Relaxed structures from a DFT study of an adatom of Al on free-standing monolayer GaTe

They can include metastable forms and reference structures, such as a clean host or a free molecule. Learned potentials proposed many of the starting structures, and made any amorphous part.

A slab (AlGa128Te128, net moment 1 μB), relaxed in r2SCAN+rVV10:
257
Lattice="32.5154 0 0 -16.2577 28.1592 0 0 0 21" pbc="T T F"
Te 0.001 2.349 7.038
Te 4.076 2.34 7.024
Te 8.128 2.346 7.035
Te 12.193 2.347 7.038
Te 16.258 2.347 7.038
Te 20.322 2.346 7.035
Te 24.374 2.339 7.022
Te 28.448 2.349 7.033
Te -2.032 5.88 7.04
Te 2.034 5.88 7.024
Te 6.096 5.866 7.041
Te 10.161 5.867 7.037
Te 14.226 5.867 7.038
Te 18.29 5.867 7.038
Te 22.355 5.866 7.041
Te 26.418 5.882 7.022
Te -4.067 9.386 7.037
Te 0.003 9.386 7.038
Te 4.064 9.386 7.037
Te 8.129 9.386 7.038
Te 12.193 9.386 7.038
Te 16.258 9.386 7.038
Te 20.322 9.386 7.038
Te 24.387 9.386 7.036
Te -6.097 12.906 7.038
Te -2.032 12.907 7.039
Te 2.032 12.906 7.038
Te 6.097 12.906 7.038
Te 10.161 12.906 7.038
Te 14.226 12.906 7.038
Te 18.29 12.906 7.038
Te 22.354 12.906 7.038
Te -8.129 16.426 7.038
Te -4.064 16.426 7.038
Te 0 16.426 7.038
Te 4.064 16.426 7.038
Te 8.129 16.426 7.038
Te 12.194 16.426 7.037
Te 16.257 16.426 7.037
Te 20.322 16.426 7.038
Te -10.161 19.946 7.04
Te -6.097 19.946 7.038
Te -2.032 19.946 7.038
Te 2.032 19.946 7.038
Te 6.097 19.946 7.04
Te 10.161 19.947 7.036
Te 14.225 19.947 7.042
Te 18.29 19.947 7.036
Te -12.194 23.464 7.036
Te -8.128 23.465 7.039
Te -4.064 23.466 7.038
Te 0 23.466 7.038
Te 4.064 23.465 7.039
Te 8.13 23.463 7.035
Te 12.184 23.459 7.026
Te 16.267 23.46 7.026
Te -14.213 26.979 7.034
Te -10.16 26.987 7.035
Te -6.097 26.986 7.04
Te -2.032 26.986 7.038
Te 2.032 26.986 7.038
Te 6.095 26.987 7.035
Te 10.149 26.979 7.034
Te 14.224 26.986 7.039
Ga 4.072 0.003 8.296
Ga 8.128 0.001 8.297
Ga 12.193 0 8.298
Ga 16.258 0 8.298
Ga 20.322 0.001 8.297
Ga 24.379 0.003 8.295
Ga 28.441 -0.001 8.274
Ga -2.036 3.526 8.279
Ga 2.046 3.529 8.283
Ga 6.098 3.517 8.294
Ga 10.161 3.52 8.297
Ga 14.226 3.52 8.298
Ga 18.29 3.52 8.298
Ga 22.353 3.517 8.293
Ga 26.403 3.53 8.283
Ga 0.007 7.044 8.299
Ga 4.063 7.042 8.297
Ga 8.13 7.04 8.297
Ga 12.193 7.04 8.298
Ga 16.258 7.04 8.298
Ga 20.321 7.041 8.297
Ga 24.388 7.042 8.295
Ga 28.444 7.044 8.299
Ga -6.098 10.559 8.299
Ga -2.032 10.558 8.299
Ga 2.033 10.559 8.299
Ga 6.097 10.56 8.298
Ga 10.161 10.56 8.298
Ga 14.226 10.56 8.298
Ga 18.29 10.56 8.298
Ga 22.354 10.56 8.298
Ga -8.129 14.08 8.298
Ga -4.064 14.08 8.298
Ga 0 14.08 8.298
Ga 4.064 14.08 8.298
Ga 8.129 14.08 8.298
Ga 12.193 14.08 8.298
Ga 16.258 14.08 8.298
Ga 20.322 14.08 8.298
Ga -10.161 17.599 8.298
Ga -6.097 17.599 8.298
Ga -2.032 17.599 8.298
Ga 2.032 17.599 8.298
Ga 6.097 17.599 8.298
Ga 10.161 17.6 8.298
Ga 14.226 17.598 8.298
Ga 18.29 17.6 8.297
Ga -12.195 21.119 8.298
Ga -8.128 21.119 8.299
Ga -4.064 21.119 8.298
Ga 0 21.119 8.298
Ga 4.064 21.12 8.299
Ga 8.13 21.119 8.298
Ga 12.19 21.119 8.296
Ga 16.261 21.12 8.296
Ga -10.162 24.64 8.298
Ga -6.097 24.639 8.299
Ga -2.032 24.639 8.298
Ga 2.032 24.639 8.298
Ga 6.098 24.64 8.298
Ga 10.161 24.632 8.294
Ga 14.225 24.627 8.285
Ga 18.29 24.632 8.296
Ga -16.248 28.156 8.272
Ga 4.078 0.003 10.723
Ga 8.129 0.001 10.724
Ga 12.193 0 10.725
Ga 16.258 0 10.725
Ga 20.322 0.002 10.724
Ga 24.373 0.004 10.724
Ga -2.034 3.549 10.706
Ga 2.078 3.543 10.722
Ga 6.103 3.521 10.721
Ga 10.161 3.519 10.725
Ga 14.226 3.52 10.725
Ga 18.29 3.52 10.725
Ga 22.351 3.52 10.72
Ga 26.382 3.54 10.724
Ga 0.01 7.046 10.727
Ga 4.066 7.043 10.724
Ga 8.131 7.041 10.723
Ga 12.193 7.04 10.725
Ga 16.258 7.04 10.725
Ga 20.32 7.041 10.723
Ga 24.386 7.042 10.722
Ga 28.439 7.046 10.727
Ga -6.098 10.559 10.725
Ga -2.032 10.559 10.728
Ga 2.034 10.559 10.726
Ga 6.097 10.56 10.725
Ga 10.161 10.56 10.725
Ga 14.226 10.56 10.725
Ga 18.29 10.56 10.725
Ga 22.354 10.56 10.725
Ga -8.129 14.08 10.725
Ga -4.064 14.08 10.725
Ga 0 14.08 10.725
Ga 4.064 14.08 10.725
Ga 8.129 14.08 10.725
Ga 12.193 14.08 10.725
Ga 16.258 14.08 10.725
Ga 20.322 14.08 10.725
Ga -10.161 17.599 10.725
Ga -6.097 17.599 10.725
Ga -2.032 17.599 10.725
Ga 2.032 17.599 10.725
Ga 6.097 17.599 10.725
Ga 10.161 17.6 10.725
Ga 14.226 17.598 10.724
Ga 18.29 17.6 10.725
Ga -12.194 21.119 10.725
Ga -8.128 21.119 10.725
Ga -4.064 21.119 10.725
Ga 0 21.119 10.725
Ga 4.064 21.12 10.725
Ga 8.13 21.119 10.725
Ga 12.191 21.115 10.723
Ga 16.261 21.114 10.723
Ga -10.161 24.639 10.727
Ga -6.097 24.639 10.725
Ga -2.032 24.639 10.725
Ga 2.032 24.639 10.725
Ga 6.097 24.639 10.727
Ga 10.159 24.626 10.722
Ga 14.227 24.583 10.723
Ga 18.292 24.626 10.723
Ga -16.225 28.143 10.696
Ga 12.162 28.146 10.699
Te -0.019 2.333 11.973
Te 4.083 2.343 11.995
Te 8.128 2.347 11.985
Te 12.193 2.347 11.984
Te 16.258 2.347 11.984
Te 20.325 2.348 11.984
Te 24.37 2.344 11.996
Te 28.476 2.33 11.984
Te -2.033 5.874 11.983
Te 2.038 5.879 11.998
Te 6.099 5.867 11.979
Te 10.161 5.867 11.984
Te 14.226 5.867 11.984
Te 18.29 5.867 11.984
Te 22.352 5.867 11.978
Te 26.412 5.88 11.997
Te -4.069 9.386 11.99
Te 0.004 9.386 11.99
Te 4.065 9.385 11.986
Te 8.129 9.386 11.984
Te 12.193 9.386 11.984
Te 16.258 9.386 11.984
Te 20.322 9.386 11.984
Te 24.386 9.384 11.985
Te -6.097 12.906 11.984
Te -2.032 12.907 11.986
Te 2.032 12.906 11.984
Te 6.097 12.906 11.984
Te 10.161 12.906 11.984
Te 14.226 12.906 11.984
Te 18.29 12.906 11.984
Te 22.354 12.906 11.984
Te -8.129 16.426 11.984
Te -4.064 16.426 11.984
Te 0 16.426 11.984
Te 4.064 16.426 11.984
Te 8.129 16.426 11.984
Te 12.194 16.426 11.985
Te 16.257 16.426 11.984
Te 20.322 16.426 11.984
Te -10.162 19.946 11.984
Te -6.097 19.946 11.984
Te -2.032 19.946 11.984
Te 2.032 19.946 11.984
Te 6.097 19.946 11.984
Te 10.163 19.947 11.986
Te 14.226 19.945 11.98
Te 18.288 19.947 11.986
Te -12.196 23.463 11.989
Te -8.128 23.466 11.986
Te -4.064 23.466 11.984
Te 0 23.466 11.984
Te 4.064 23.466 11.986
Te 8.132 23.463 11.988
Te 12.183 23.454 11.998
Te 16.269 23.453 11.998
Te -14.217 26.98 11.981
Te -10.158 26.988 11.989
Te -6.097 26.987 11.983
Te -2.032 26.986 11.984
Te 2.032 26.986 11.984
Te 6.094 26.989 11.988
Te 10.152 26.98 11.98
Te 14.227 27.01 11.962
Al 30.495 1.154 13.978

A slab (AlGa72Te72, charge -1), relaxed in r2SCAN+rVV10:
145
Lattice="24.3866 0 0 -12.1933 21.1194 0 0 0 21" pbc="T T F"
Te -0.005 2.344 7.01
Te 4.082 2.338 6.995
Te 8.124 2.344 7.01
Te 12.198 2.344 7.01
Te 16.24 2.337 6.995
Te 20.326 2.344 7.008
Te -2.032 5.883 7.027
Te 2.034 5.886 6.995
Te 6.096 5.866 7.029
Te 10.161 5.871 7.011
Te 14.227 5.866 7.029
Te 18.289 5.886 6.994
Te -4.071 9.383 7.008
Te 0.007 9.383 7.009
Te 4.06 9.384 7.011
Te 8.133 9.384 7.012
Te 12.189 9.384 7.011
Te 16.263 9.384 7.01
Te -6.096 12.907 7.029
Te -2.032 12.911 7.017
Te 2.031 12.907 7.03
Te 6.097 12.912 7.011
Te 10.161 12.908 7.029
Te 14.226 12.912 7.01
Te -8.135 16.423 7.008
Te -4.06 16.424 7.017
Te -0.004 16.424 7.017
Te 4.071 16.423 7.009
Te 8.112 16.416 6.995
Te 12.21 16.416 6.995
Te -10.147 19.938 7.026
Te -2.032 19.945 7.029
Te 6.082 19.938 7.027
Te -6.096 19.953 7.008
Te 2.032 19.953 7.009
Te 10.16 19.951 7.009
Ga 4.075 0.009 8.276
Ga 8.123 0.002 8.277
Ga 12.199 0.002 8.277
Ga 16.247 0.009 8.277
Ga 20.32 0 8.257
Ga -2.034 3.522 8.256
Ga 2.043 3.526 8.272
Ga 6.095 3.512 8.274
Ga 10.161 3.518 8.275
Ga 14.228 3.512 8.274
Ga 18.279 3.526 8.273
Ga 0.013 7.045 8.277
Ga 4.056 7.042 8.274
Ga 8.134 7.043 8.276
Ga 12.189 7.043 8.276
Ga 16.266 7.042 8.274
Ga 20.309 7.045 8.277
Ga -2.032 10.555 8.276
Ga 2.031 10.554 8.277
Ga 6.095 10.561 8.275
Ga 10.161 10.554 8.276
Ga 14.227 10.561 8.275
Ga 18.291 10.553 8.277
Ga -4.06 14.082 8.28
Ga -0.004 14.082 8.281
Ga 4.069 14.084 8.277
Ga 8.123 14.086 8.274
Ga 12.199 14.086 8.273
Ga 16.253 14.084 8.277
Ga -6.101 17.602 8.276
Ga -2.032 17.594 8.281
Ga 2.037 17.602 8.276
Ga 6.099 17.586 8.277
Ga 10.161 17.587 8.273
Ga 14.223 17.586 8.277
Ga -12.192 21.117 8.256
Ga 4.081 0.009 10.706
Ga 8.124 0.003 10.705
Ga 12.198 0.003 10.705
Ga 16.241 0.009 10.707
Ga -2.034 3.546 10.686
Ga 2.053 3.532 10.728
Ga 6.094 3.515 10.702
Ga 10.161 3.516 10.71
Ga 14.23 3.515 10.702
Ga 18.275 3.529 10.73
Ga 0.016 7.05 10.706
Ga 4.059 7.039 10.702
Ga 8.135 7.043 10.704
Ga 12.188 7.043 10.703
Ga 16.264 7.039 10.702
Ga 20.306 7.05 10.707
Ga -2.032 10.557 10.712
Ga 2.033 10.554 10.706
Ga 6.093 10.562 10.71
Ga 10.161 10.554 10.704
Ga 14.23 10.562 10.709
Ga 18.29 10.554 10.705
Ga -4.06 14.082 10.708
Ga -0.004 14.082 10.708
Ga 4.07 14.083 10.706
Ga 8.127 14.086 10.702
Ga 12.196 14.086 10.702
Ga 16.253 14.082 10.705
Ga -6.099 17.601 10.712
Ga -2.032 17.595 10.708
Ga 2.035 17.601 10.713
Ga 6.096 17.581 10.707
Ga 10.162 17.579 10.73
Ga 14.226 17.581 10.707
Ga -12.171 21.105 10.686
Ga 8.107 21.108 10.687
Te -0.051 2.317 11.984
Te 4.09 2.339 11.99
Te 8.119 2.347 11.968
Te 12.204 2.347 11.968
Te 16.233 2.339 11.99
Te 20.377 2.316 11.992
Te -2.032 5.878 11.951
Te 2.038 5.892 11.99
Te 6.098 5.867 11.951
Te 10.162 5.872 11.968
Te 14.225 5.867 11.951
Te 18.285 5.892 11.99
Te -4.073 9.385 11.976
Te 0.009 9.385 11.976
Te 4.06 9.377 11.968
Te 8.134 9.384 11.968
Te 12.189 9.384 11.968
Te 16.263 9.377 11.968
Te -6.098 12.906 11.955
Te -2.032 12.913 11.973
Te 2.034 12.906 11.955
Te 6.103 12.916 11.968
Te 10.161 12.906 11.951
Te 14.22 12.916 11.968
Te -8.134 16.419 11.976
Te -4.059 16.423 11.972
Te -0.006 16.423 11.973
Te 4.071 16.419 11.977
Te 8.11 16.409 11.99
Te 12.213 16.409 11.991
Te -10.151 19.94 11.952
Te -2.032 19.948 11.955
Te 6.087 19.941 11.952
Te -6.094 19.955 11.976
Te 2.029 19.955 11.977
Te 10.162 20.007 11.989
Al 22.368 1.175 14.006

A slab (AlGa72Te72, charge -1), relaxed in rev-vdW-DF2:
145
Lattice="24.6431 0 0 -12.3216 21.3416 0 0 0 21" pbc="T T F"
Te -0.01 2.366 6.977
Te 4.134 2.361 6.991
Te 8.207 2.368 7.011
Te 12.329 2.368 7.011
Te 16.402 2.361 6.99
Te 20.545 2.366 6.975
Te 6.162 5.929 7.038
Te 10.268 5.937 7.013
Te 14.374 5.929 7.037
Te -2.054 5.954 7.018
Te 2.058 5.956 6.991
Te 18.478 5.957 6.99
Te -4.118 9.483 7.006
Te 0.011 9.483 7.006
Te 4.101 9.48 7.012
Te 8.222 9.481 7.013
Te 12.314 9.481 7.013
Te 16.436 9.481 7.011
Te -6.16 13.042 7.036
Te 2.054 13.042 7.036
Te 10.268 13.041 7.037
Te -2.053 13.051 7.014
Te 6.162 13.05 7.011
Te 14.375 13.05 7.011
Te -8.221 16.591 7.006
Te -4.099 16.594 7.014
Te -0.008 16.594 7.014
Te 4.115 16.591 7.006
Te 8.193 16.581 6.99
Te 12.344 16.581 6.99
Te -10.245 20.143 7.018
Te 6.139 20.143 7.017
Te -6.157 20.166 7.006
Te -2.053 20.156 7.036
Te 2.05 20.167 7.006
Te 10.268 20.167 6.976
Ga 20.533 -0.001 8.241
Ga -2.054 3.56 8.241
Ga -12.319 21.339 8.241
Ga 4.122 0.009 8.291
Ga 8.208 0.004 8.299
Ga 12.328 0.004 8.299
Ga 16.415 0.009 8.291
Ga 6.162 3.548 8.296
Ga 14.375 3.548 8.296
Ga 2.059 3.56 8.268
Ga 10.268 3.556 8.296
Ga 18.477 3.56 8.268
Ga 0.015 7.122 8.291
Ga 4.1 7.119 8.296
Ga 8.223 7.119 8.3
Ga 12.314 7.119 8.3
Ga 16.436 7.119 8.296
Ga 20.52 7.122 8.291
Ga -2.053 10.667 8.293
Ga 2.054 10.663 8.299
Ga 6.16 10.671 8.296
Ga 10.268 10.661 8.3
Ga 14.377 10.671 8.296
Ga 18.482 10.663 8.299
Ga -4.1 14.231 8.3
Ga -0.006 14.231 8.301
Ga 4.114 14.231 8.299
Ga 8.207 14.231 8.296
Ga 12.329 14.231 8.296
Ga 16.422 14.231 8.299
Ga -6.163 17.786 8.293
Ga -2.053 17.777 8.3
Ga 2.057 17.786 8.293
Ga 6.162 17.767 8.291
Ga 10.268 17.779 8.268
Ga 14.375 17.767 8.291
Ga -2.055 3.588 10.7
Ga -12.295 21.325 10.7
Ga 8.188 21.326 10.7
Ga 4.127 0.01 10.752
Ga 8.208 0.004 10.758
Ga 12.329 0.004 10.758
Ga 16.41 0.01 10.752
Ga 2.104 3.585 10.764
Ga 6.166 3.552 10.755
Ga 10.268 3.553 10.766
Ga 14.371 3.552 10.755
Ga 18.435 3.585 10.764
Ga 0.018 7.126 10.752
Ga 4.105 7.12 10.755
Ga 8.224 7.119 10.759
Ga 12.313 7.119 10.758
Ga 16.431 7.12 10.754
Ga 20.518 7.126 10.752
Ga -2.053 10.669 10.765
Ga 2.054 10.663 10.758
Ga 6.158 10.672 10.766
Ga 10.268 10.66 10.758
Ga 14.379 10.673 10.766
Ga 18.483 10.663 10.758
Ga -4.1 14.231 10.758
Ga -0.006 14.232 10.758
Ga 4.114 14.232 10.758
Ga 8.208 14.226 10.755
Ga 12.329 14.226 10.755
Ga 16.423 14.231 10.758
Ga 10.269 17.728 10.764
Ga -6.162 17.785 10.765
Ga -2.053 17.777 10.758
Ga 2.056 17.786 10.765
Ga 6.16 17.763 10.752
Ga 14.377 17.762 10.752
Te -0.041 2.348 12.009
Te 20.577 2.347 12.012
Te 8.203 2.368 12.046
Te 12.333 2.368 12.045
Te -2.054 5.932 12.007
Te 6.162 5.929 12.02
Te 10.268 5.937 12.046
Te 14.374 5.929 12.02
Te -4.117 9.479 12.049
Te 0.011 9.479 12.049
Te 4.099 9.477 12.046
Te 8.222 9.481 12.046
Te 12.314 9.481 12.046
Te 16.437 9.476 12.045
Te -6.16 13.042 12.022
Te 2.054 13.042 12.022
Te 10.268 13.04 12.02
Te -2.053 13.052 12.046
Te 6.164 13.054 12.046
Te 14.372 13.054 12.045
Te -8.224 16.593 12.049
Te -4.098 16.594 12.046
Te -0.008 16.594 12.046
Te 4.118 16.593 12.049
Te -10.265 20.154 12.007
Te -6.16 20.168 12.049
Te -2.053 20.156 12.022
Te 2.054 20.168 12.049
Te 6.159 20.155 12.008
Te 10.268 20.203 12.011
Te 4.141 2.359 12.064
Te 16.395 2.359 12.064
Te 2.06 5.963 12.064
Te 18.476 5.964 12.064
Te 8.187 16.576 12.063
Te 12.349 16.576 12.063
Al 22.595 1.187 14.025

A slab (AlGa128Te128, charge -1), relaxed in r2SCAN+rVV10:
257
Lattice="32.5154 0 0 -16.2577 28.1592 0 0 0 21" pbc="T T F"
Te -0.003 2.345 7.009
Te 4.081 2.339 6.996
Te 8.127 2.345 7.016
Te 12.197 2.345 7.014
Te 16.254 2.345 7.014
Te 20.324 2.345 7.016
Te 24.37 2.339 6.996
Te 28.454 2.345 7.008
Te -2.032 5.885 7.022
Te 2.034 5.885 6.996
Te 6.096 5.866 7.028
Te 10.161 5.869 7.014
Te 14.226 5.865 7.022
Te 18.29 5.869 7.014
Te 22.355 5.866 7.028
Te 26.417 5.885 6.997
Te -4.07 9.384 7.012
Te 0.006 9.384 7.012
Te 4.062 9.385 7.016
Te 8.131 9.385 7.014
Te 12.191 9.385 7.015
Te 16.26 9.385 7.015
Te 20.32 9.385 7.014
Te 24.389 9.385 7.016
Te -6.097 12.907 7.026
Te -2.032 12.909 7.019
Te 2.032 12.907 7.026
Te 6.097 12.91 7.014
Te 10.16 12.907 7.021
Te 14.226 12.909 7.015
Te 18.291 12.906 7.022
Te 22.354 12.91 7.014
Te -8.131 16.425 7.015
Te -4.062 16.424 7.019
Te -0.002 16.424 7.019
Te 4.067 16.425 7.015
Te 8.126 16.424 7.014
Te 12.196 16.424 7.014
Te 16.256 16.424 7.013
Te 20.325 16.423 7.014
Te -10.16 19.945 7.025
Te -6.097 19.949 7.019
Te -2.032 19.946 7.027
Te 2.033 19.949 7.019
Te 6.096 19.945 7.025
Te 10.161 19.949 7.015
Te 14.226 19.947 7.027
Te 18.29 19.948 7.015
Te -12.198 23.462 7.011
Te -8.126 23.464 7.018
Te -4.067 23.465 7.019
Te 0.003 23.465 7.019
Te 4.062 23.464 7.019
Te 8.133 23.462 7.011
Te 12.178 23.455 6.996
Te 16.273 23.455 6.996
Te -14.21 26.977 7.022
Te -10.16 26.992 7.011
Te -6.095 26.985 7.026
Te -2.032 26.988 7.015
Te 2.031 26.985 7.025
Te 6.095 26.992 7.011
Te 10.145 26.977 7.022
Te 14.225 26.989 7.008
Ga 4.074 0.008 8.277
Ga 8.125 0.001 8.278
Ga 12.197 0.002 8.279
Ga 16.255 0.002 8.279
Ga 20.326 0.001 8.279
Ga 24.377 0.008 8.277
Ga 28.447 -0.002 8.254
Ga -2.033 3.525 8.254
Ga 2.042 3.526 8.27
Ga 6.094 3.513 8.276
Ga 10.161 3.519 8.277
Ga 14.226 3.516 8.277
Ga 18.29 3.519 8.277
Ga 22.357 3.513 8.276
Ga 26.409 3.525 8.271
Ga 0.012 7.043 8.277
Ga 4.057 7.041 8.276
Ga 8.132 7.042 8.278
Ga 12.19 7.04 8.276
Ga 16.261 7.04 8.276
Ga 20.319 7.041 8.278
Ga 24.394 7.04 8.276
Ga 28.439 7.043 8.278
Ga -6.096 10.556 8.279
Ga -2.032 10.554 8.278
Ga 2.031 10.556 8.279
Ga 6.096 10.56 8.277
Ga 10.16 10.557 8.276
Ga 14.226 10.559 8.275
Ga 18.291 10.557 8.276
Ga 22.355 10.56 8.277
Ga -8.132 14.081 8.279
Ga -4.062 14.079 8.281
Ga -0.003 14.079 8.281
Ga 4.068 14.081 8.279
Ga 8.126 14.081 8.277
Ga 12.195 14.082 8.276
Ga 16.256 14.082 8.276
Ga 20.325 14.081 8.277
Ga -10.161 17.596 8.279
Ga -6.097 17.599 8.279
Ga -2.032 17.596 8.281
Ga 2.033 17.599 8.279
Ga 6.097 17.596 8.279
Ga 10.16 17.6 8.277
Ga 14.226 17.596 8.278
Ga 18.291 17.6 8.276
Ga -12.196 21.122 8.278
Ga -8.127 21.122 8.28
Ga -4.067 21.121 8.281
Ga 0.003 21.121 8.282
Ga 4.063 21.122 8.281
Ga 8.131 21.122 8.278
Ga 12.189 21.125 8.276
Ga 16.262 21.125 8.276
Ga -10.166 24.642 8.277
Ga -6.098 24.637 8.281
Ga -2.032 24.64 8.279
Ga 2.034 24.637 8.281
Ga 6.102 24.642 8.278
Ga 10.164 24.627 8.277
Ga 14.225 24.628 8.27
Ga 18.287 24.627 8.277
Ga -16.254 28.156 8.253
Ga 4.08 0.008 10.706
Ga 8.127 0.002 10.706
Ga 12.197 0.001 10.706
Ga 16.254 0.002 10.706
Ga 20.324 0.002 10.706
Ga 24.371 0.009 10.707
Ga -2.033 3.548 10.684
Ga 2.058 3.535 10.723
Ga 6.095 3.517 10.704
Ga 10.163 3.518 10.708
Ga 14.226 3.517 10.703
Ga 18.289 3.518 10.708
Ga 22.356 3.517 10.704
Ga 26.397 3.533 10.725
Ga 0.015 7.049 10.707
Ga 4.061 7.04 10.704
Ga 8.133 7.042 10.705
Ga 12.19 7.04 10.703
Ga 16.261 7.04 10.703
Ga 20.318 7.042 10.705
Ga 24.39 7.04 10.704
Ga 28.436 7.049 10.707
Ga -6.097 10.557 10.707
Ga -2.032 10.556 10.712
Ga 2.033 10.557 10.707
Ga 6.095 10.562 10.708
Ga 10.16 10.557 10.703
Ga 14.225 10.56 10.704
Ga 18.291 10.557 10.703
Ga 22.356 10.562 10.708
Ga -8.132 14.082 10.706
Ga -4.062 14.079 10.708
Ga -0.003 14.079 10.708
Ga 4.068 14.082 10.706
Ga 8.126 14.081 10.703
Ga 12.195 14.082 10.703
Ga 16.256 14.082 10.703
Ga 20.325 14.081 10.703
Ga -10.161 17.595 10.706
Ga -6.098 17.599 10.709
Ga -2.032 17.596 10.708
Ga 2.033 17.599 10.709
Ga 6.096 17.596 10.706
Ga 10.159 17.599 10.708
Ga 14.225 17.595 10.705
Ga 18.293 17.599 10.707
Ga -12.196 21.12 10.706
Ga -8.128 21.122 10.707
Ga -4.067 21.121 10.708
Ga 0.003 21.121 10.709
Ga 4.063 21.122 10.708
Ga 8.132 21.12 10.706
Ga 12.191 21.123 10.704
Ga 16.26 21.122 10.703
Ga -10.164 24.641 10.711
Ga -6.098 24.637 10.707
Ga -2.032 24.64 10.709
Ga 2.034 24.637 10.708
Ga 6.1 24.641 10.712
Ga 10.161 24.622 10.706
Ga 14.226 24.612 10.723
Ga 18.29 24.622 10.706
Ga -16.233 28.144 10.683
Ga 12.169 28.146 10.684
Te -0.044 2.321 11.976
Te 4.088 2.339 11.99
Te 8.125 2.348 11.967
Te 12.2 2.346 11.969
Te 16.251 2.346 11.969
Te 20.326 2.348 11.967
Te 24.363 2.339 11.99
Te 28.498 2.319 11.982
Te -2.032 5.878 11.955
Te 2.038 5.891 11.99
Te 6.099 5.868 11.957
Te 10.163 5.87 11.968
Te 14.226 5.866 11.957
Te 18.288 5.87 11.968
Te 22.352 5.868 11.957
Te 26.413 5.891 11.991
Te -4.072 9.386 11.976
Te 0.008 9.386 11.976
Te 4.064 9.383 11.967
Te 8.133 9.386 11.968
Te 12.191 9.385 11.964
Te 16.26 9.385 11.964
Te 20.318 9.386 11.968
Te 24.387 9.382 11.967
Te -6.098 12.907 11.961
Te -2.032 12.91 11.971
Te 2.034 12.907 11.961
Te 6.099 12.913 11.969
Te 10.161 12.906 11.957
Te 14.225 12.909 11.964
Te 18.29 12.906 11.957
Te 22.352 12.912 11.969
Te -8.132 16.424 11.971
Te -4.063 16.424 11.97
Te -0.002 16.424 11.97
Te 4.067 16.425 11.971
Te 8.125 16.421 11.969
Te 12.195 16.423 11.968
Te 16.256 16.423 11.967
Te 20.326 16.421 11.969
Te -10.161 19.944 11.96
Te -6.098 19.949 11.97
Te -2.032 19.946 11.963
Te 2.034 19.949 11.97
Te 6.096 19.944 11.961
Te 10.164 19.949 11.966
Te 14.225 19.944 11.956
Te 18.287 19.949 11.966
Te 12.175 23.449 11.99
Te 16.276 23.449 11.99
Te -12.197 23.459 11.975
Te -8.125 23.464 11.971
Te -4.068 23.466 11.97
Te 0.003 23.466 11.97
Te 4.061 23.464 11.971
Te 8.133 23.459 11.975
Te -14.215 26.98 11.955
Te -10.157 26.993 11.975
Te -6.095 26.987 11.96
Te -2.032 26.989 11.971
Te 2.03 26.987 11.961
Te 6.093 26.993 11.976
Te 10.151 26.98 11.955
Te 14.226 27.039 11.979
Al 30.491 1.174 14.004
